Simulation summary

- FeZn2 (#139): r2SCAN volume 13 Å³/atom
- ordered Ta1.25Nb0.75O3 (#1): HSE06 volume 14 Å³/atom